| Compound | Symmetry | Case | Method | Remark | Isotropic ⁹¹Zr hyperfine coupling a [MHz] |
|---|---|---|---|---|---|
| monoclinic ZrO2 | P21/c | Au on Zr's site, charge 0, spin 1/2, about C1 symmetry, nucleus: Zr with 7 O at 2.05 to 2.29 Å, 2.12 Å from the atom with the most spin | HSE06 | this charge is never the stable one; the isotropic part is numerically unsure by about 3 MHz; the isotropic part lacks core polarization | 11.8 |